DFT results

- AgCd2GaS4 (I-42m), (001) surface, ending in half a plane of Cd over 2 S: r2SCAN outer atoms move out from slab middle (Cd) -1.24 Å